Simulation summary

According to the RPA on a reaction (on r2SCAN's orbitals, with some energies from r2SCAN+rVV10), GeI2Cl2 (C2/c) (remark: with the correction of another form of a product) has a ΔE_rxn for release of solid I at the RPA level of 0.35 eV per I atom.
At the the RPA on a reaction (on r2SCAN's orbitals) level, InAuI4 (I-4) shows a ΔE_rxn for release of solid I at the RPA level of -0.14 eV per I atom.